{"formula": "cubic zirconium pyrovanadate", "sg": "Pa-3", "case": "Zr-site Fe (Fe_Zr), 1 in 4", "xc": "HSE", "remark": "doubtful: the run may have ended in a false, metastable or unconverged electronic or spin state", "theoretical highest occupied to lowest unoccupied eigenvalue gap [eV]": 0.000}
{"formula": "rhombohedral ordered Sn0.125Ge0.75Si0.125", "sg": "R3", "case": "neutral Ge-on-Sn antisite (Ge_Sn), 32-atom cell, from the pure elements", "xc": "LAK", "remark": "doubtful: it includes the strain energy of another functional's geometry", "formation energy [eV]": -0.35}
{"formula": "(0 1 0) orthorhombic AgMo3 surface", "sg": "Cmmm", "case": "8.7 Å film", "xc": "HSE", "density of states within about 0.2 eV of the Fermi energy [states/eV per atom]": 0.596}
{"formula": "tetragonal Ba2Ga4In3Zn", "sg": "P-4m2", "case": "neutral vacant Ga site (Va_Ga) (site 3 of 3), 30-atom cell", "xc": "r²SCAN", "density of states within about 0.4 eV of the Fermi energy [states/eV per atom]": 0.346}